First-principles data

Cu-site Zn (Zn_Cu) in Sr3Au4Cu2 (C2/m) (substituted fraction x = 1/6) was studied in r²SCAN, where its density of states within about 0.4 eV of the Fermi energy equals 0.392 states/eV per atom. Within MS-PBEl, Te-site Cl (Cl_Te) in platinum ditelluride (P-3m1) (substituted fraction x = 1/18) is found to have a density of states within about 0.4 eV of the Fermi energy of 0.401 states/eV per atom. The neutral Se vacancy (V_Se) (4-fold site) in Ta2MnSe4 (P-1) (28-site supercell) was studied in PBEsol, where its density of states within about 0.4 eV of the Fermi energy equals 0.422 states/eV per atom, its spin polarization ratio near the Fermi energy equals -3.04 %, its total magnetic moment per cell equals 0.116 μ_B and its maximum spin magnetic moment on a single atom equals 3.950 μ_B. Within PBEsol, N-site Cl (Cl_N) (next to 5 Ti and 1 V) in Ti5VC3N3 (Pm) (substituted fraction x = 1/6) is found to have a density of states within about 0.4 eV of the Fermi energy of 0.361 states/eV per atom. KLiHgF6 (P312) was studied in MS-PBEl (remark: doubtful: the average over energy may be far from the value at the Fermi level itself, and can even change the other way), where its density of states within about 0.4 eV of the Fermi energy equals 0.609 states/eV per atom. Within HSE06, N-site O (O_N) (next to 6 Zr) in ordered Hf0.25Zr0.75N (P4/mmm) (substituted fraction x = 1/16) is found to have a density of states within about 0.4 eV of the Fermi energy of 0.294 states/eV per atom. The neutral Ru vacancy (V_Ru) (next to 3 Hf and 5 Sc) in Sc2HfRu3 (P-3m1) (36-site supercell) was studied in r²SCAN, where its density of states within about 0.4 eV of the Fermi energy equals 0.583 states/eV per atom. Mg-site Sn (Sn_Mg) in MgSc3Au2 (Pmc21) (substituted fraction x = 1/4) was studied in HSEsol, where its density of states within about 0.4 eV of the Fermi energy equals 0.436 states/eV per atom. Within r²SCAN, ordered Zr0.8Ti0.2C (C2/m) is found to have a density of states within about 0.4 eV of the Fermi energy of 0.144 states/eV per atom. The neutral Zr vacancy (V_Zr) (site 2 of 2) in Hf3Zr4N7 (R3) (28-site supercell) was studied in r2SCAN+rVV10, where its density of states within about 0.4 eV of the Fermi energy equals 0.235 states/eV per atom. Y substituting for Ra in Ra2SrPtO6 (Fm-3m) (1 in 8) was studied in BEEF-vdW, where its density of states within about 0.4 eV of the Fermi energy equals 0.676 states/eV per atom. Within HSE12, the neutral Rh vacancy (V_Rh) (site 3 of 3) in La2Rh4InSn3 (P-4m2) (30-site supercell) is found to have a density of states within about 0.4 eV of the Fermi energy of 0.474 states/eV per atom. Within HSE06, Ti-site Mo (Mo_Ti) in TiRu2NiAl2 (P4mm) (substituted fraction x = 1/4) is found to have a density of states within about 0.4 eV of the Fermi energy of 0.306 states/eV per atom. Al-site Pb (Pb_Al) (site 2 of 5) in La2AuAl7 (P4mm) (substituted fraction x = 1/28) was studied in optB88-vdW, where its density of states within about 0.4 eV of the Fermi energy equals 0.426 states/eV per atom. Within r²SCAN, MoWMnAl (F-43m) is found to have a density of states within about 0.4 eV of the Fermi energy of 0.550 states/eV per atom, a spin polarization ratio near the Fermi energy of 17.65 % and a maximum spin magnetic moment on a single atom of 3.733 μ_B. A neutral Ir-on-Ni antisite in Hf5IrNi2 (Fmmm) (32-atom cell) was studied in HSE06, where its density of states within about 0.4 eV of the Fermi energy equals 0.674 states/eV per atom.